Computed values

crystal; space group; case; method; remark; result; observed
ordered W0.25Mo0.75S2; No. 25; neutral S vacancy defect (Vac_S) (site 3 of 4), 24 atoms/cell; PBE0@PBE; -; "calculated widest band gap in the vicinity of the Fermi level 1.605 eV; calculated E_LUMO − E_HOMO 1.605 eV"; -
AuInO2; R-3m; (10-10) surface, 5.7 Å film; DFT (r2SCAN); -; calculated band-gap energy 0.00 eV; -
costibite (CoSbS); -; (100) surface, d_slab = 3.6 Å; DFT (PBEsol); -; "⟨dNN⟩ 2.238 Å; film thickness measured between the outermost atomic centers 2.545 Å; shortest interatomic distance 2.117 Å"; -
Mo2C(010); No. 60; d_slab = 9.1 Å; PET-MAD-S 1.6 (machine-learned potential); -; γ_surf 3.10 J/m^2; -
D022 TaAl3; I4/mmm; (100) surface, 7.7 Å film; RPBE; -; E_vac − EF 4.02 eV; TaAl3 (phase not stated): work function 3 eV (1500 K, approximate)
CoCuO4; No. 65; -; MACE-MPA-0 (machine-learned potential); -; "Hill-averaged shear modulus GH 31.51 GPa; Young's modulus E in the Hill approximation 88.49 GPa"; -
tetragonal WSi2; I4/mmm; (001) surface, 11.7 Å film; rev-vdW-DF2; -; density of states N(E) averaged over approximately EF ± 0.2 eV 0.519 states/eV per atom; -
CdSbSe3; -; neutral Sb vacancy defect (Vac_Sb) in a sheet, 30-atom cell, μi = μi(pure element); DFT (LDA); doubtful; energy of formation 1.44 eV; -
ScAl2InO6; R3; -; DFT (PBE); -; hole eff. mass (directional harmonic avg.) 1.970 m_e; -
MoTe4Br; P-1; sheet, 2 layers; DFT (LDA); -; calculated minimum direct band gap 0.913 eV; -
CaWO4; No. 88; -; AM05; -; "calculated widest band gap in the vicinity of the Fermi level 4.031 eV; calculated E_LUMO − E_HOMO 4.031 eV"; -
ε-Cu3Sn(100); No. 59; d_slab = 6.4 Å; PET-OMAD-S (machine-learned potential); -; γ_surf 1.02 J/m^2; -
hcp La(10-10); -; d_slab = 6.3 Å; revPBE+D3(BJ); -; density of states N(E) averaged over approximately EF ± 0.2 eV 1.847 states/eV per atom; -
CaMg3O4; No. 221; -; MACE-MPA-0 (machine-learned potential); -; mean atomic volume 11.0 Å^3/atom; -
BiTeI; No. 156; free-standing 2D crystal, 1L; r²SCAN+SOC; -; calculated minimum direct band gap 1.130 eV; bulk BiTeI (P-3m1): band gap 0.38 eV
Hf3CN2; No. 12; neutral Hf vacancy defect (Vac_Hf) (site 2 of 2), 30 atoms/cell; DFT (r2SCAN); -; density of states N(E) averaged over approximately EF ± 0.4 eV 0.200 states/eV per atom; -
In2WO6; No. 136; -; hybrid DFT (HSE06); -; calculated band-gap energy 2.94 eV; -
sinoite (Si2N2O); -; substitutional Ga impurity at the Si site (Ga_Si), 1-in-12 replacement; DFT (PBE); doubtful: the moment doesn't fit the electron count, so bands are partly filled on this k-mesh; "net spin magnetic moment per cell 0.851 Bohr magnetons; maximum atom-resolved spin moment 0.110 Bohr magnetons"; -
Cs3V2CrF12; No. 38; -; DFT (LDA); -; "density of states N(E) averaged over approximately EF ± 0.4 eV 0.358 states/eV per atom; spin polarisation near the Fermi level 99.94 %; maximum atom-resolved spin moment 2.366 Bohr magnetons"; -
ZrSiC2; R3m; P substituting for C (3-fold site), 1 in 14; DFT (PBEsol); -; "lattice constant a 3.322 Å; lattice constant c 17.10 Å; average of the 3 shortest interatomic distances from the doping site 2.331 Å; change in average atomic volume 3.503 %"; -
Mn2SiGe; P21; -; PET-OMat-S (machine-learned potential); without LO-TO splitting; top zone-centre optical mode 404 cm⁻¹; -
MoReSe4; No. 8; free-standing 2D crystal, 2-layer; PBE+D3(BJ); -; cleavage energy 0.61 J/m^2; -
Cu2Zn(100); No. 12; d_slab = 7.9 Å; DFT (LDA); -; density of states N(E) averaged over approximately EF ± 0.2 eV 0.268 states/eV per atom; -
PtOS; No. 156; -; rVV10; -; mean atomic volume 14.8 Å^3/atom; -
ordered Si0.5Sn0.5(110); No. 216; film thickness: 10.6 Å, termination: H; DFT (PBEsol); -; IP 4.49 eV; -
AuSn4; -; (001)-oriented film, about 10 Å thick, with antimony in place of the outermost tin; DFT (PBE); -; E_vac − EF 4.22 eV; -
HfWN2O2(010); No. 7; d_slab = 5.0 Å; DFT (PBEsol); -; γ_surf 0.52 J/m^2; -
zinc-blende GaN(110); -; d_slab = 15.9 Å; Tersoff (force field); -; γ_surf 2.04 J/m^2; -
B2 MgAu; -; neutral Mg vacancy defect (Vac_Mg), 32 atoms/cell; DFT (r2SCAN); doubtful; density of states N(E) averaged over approximately EF ± 0.4 eV 0.285 states/eV per atom; -
MgSiO3; No. 155; -; MACE-MPA-0 (machine-learned potential); -; "elastic modulus C44 117.6 GPa; highest Γ-point phonon frequency of the simulation cell 809.8 cm⁻¹; ν_VRH 0.260; longitudinal sound velocity vl (polycrystalline) 9.837 km s⁻¹; isotropic aggregate VS 5.600 km s⁻¹; Debye temperature ΘD from the average sound velocity 893.3 K"; "MgSiO3 (orthorhombic): Poisson's ratio 0.216 (single crystal, 298 K, Hill average from single-crystal elastic constants, Brillouin scattering); MgSiO3 (perovskite, Pnma): longitudinal speed of sound 10.94 km/s (298 K, isotropic average), transverse speed of sound 6.7 km/s (isotropic aggregate value); MgSiO3 (phase not stated): Debye temperature 710 K"
AuCd(11-20); No. 187; d_slab = 10.6 Å; PBE+D3; doubtful: it includes the strain energy of another functional's geometry; γ_surf 1.20 J/m^2; -
MoB2; No. 194; neutral B vacancy defect (Vac_B) (site 1 of 3), 48 atoms/cell; DFT (PBE); -; density of states N(E) averaged over approximately EF ± 0.4 eV 0.335 states/eV per atom; -